wurtzite AlN [P63mc], B on Al's site next to Y on Al's site, charge +1, spin 1/2, about Cs symmetry by r2SCAN on HSE06 geometries => integrated spin density summed over all Al sites 0.00 electrons, integrated spin density summed over all B sites 0.00 electrons, integrated spin density summed over all N sites 1.00 electrons, integrated spin density summed over all Y sites 0.00 electrons
theta-Al2O3 [C2/m, #12], F at the O position adjacent to Mg at the Al position, +1 charge state, total spin 1/2, 3-coordinate O site (average O–Al distance 1.83 Å) and 6-coordinate Al site (average Al–O distance 1.93 Å), approximate point group C1 by r2SCAN on HSE06 geometries (remark: HSE06, which gave the structure, may spread the hole too far) => integrated spin density summed over all Al sites -0.02 electrons, integrated spin density summed over all F sites 0.00 electrons, integrated spin density summed over all Mg sites 0.00 electrons, integrated spin density summed over all O sites 1.02 electrons
4H-SiC [P63mc], Al on Si's site next to B on C's site, 4H polytype, charge -1, spin 1/2, on the hexagonal site of Si and the quasi-cubic site of C, about Cs symmetry by DD-PBE0 on HSE06 geometries => integrated spin density summed over all Al sites 0.14 electrons, integrated spin density summed over all B sites 0.45 electrons, integrated spin density summed over all C sites 0.32 electrons, integrated spin density summed over all Si sites 0.09 electrons
HfSiO4 [I41/amd], Al on Si's site next to N on O's site, charge +3, spin 1/2, about C1 symmetry by DD-PBE0 on HSE06 geometries => integrated spin density summed over all Al sites 0.00 electrons, integrated spin density summed over all Hf sites 0.03 electrons, integrated spin density summed over all N sites 0.71 electrons, integrated spin density summed over all O sites 0.26 electrons, integrated spin density summed over all Si sites 0.00 electrons
C [Fd-3m, #227], substitutional Al adjacent to a C interstitial, charge state -2, total spin 1/2, point group approx. Cs by DFT-HSE06 => integrated spin density summed over all Al sites 0.00 electrons, integrated spin density summed over all C sites 1.00 electrons
wurtzite GaN [P63mc], Al on Ga's site next to Zn on Ga's site, charge 0, spin 1/2, about C1 symmetry by DD-PBE0 on HSE06 geometries => integrated spin density summed over all Al sites 0.00 electrons, integrated spin density summed over all Ga sites -0.02 electrons, integrated spin density summed over all N sites 0.99 electrons, integrated spin density summed over all Zn sites 0.04 electrons
beta-Si3N4 [P63/m], Al on Si's site next to Mg on Si's site, charge 0, spin 1/2, about C1 symmetry by DD-PBE0 on HSE06 geometries => integrated spin density summed over all Al sites 0.00 electrons, integrated spin density summed over all Mg sites 0.00 electrons, integrated spin density summed over all N sites 1.01 electrons, integrated spin density summed over all Si sites -0.01 electrons